Calculated properties

| crystal | case | functional | remark | ΔQ in the one-dimensional configuration coordinate diagram (0/-1) [amu^½ Å] | largest atom displacement on changing charge state, 0/-1 [angstrom] |
|---|---|---|---|---|---|
| elemental silicon | (H$_{\mathrm{i}}$ + V$_{\mathrm{Si}}$) complex, M$_{tot}$ = 1 μ_B at q = 0, M$_{tot}$ = 2 μ_B at q = -1 | HSE06 | the spin is unsure | 3.73 | 0.29 |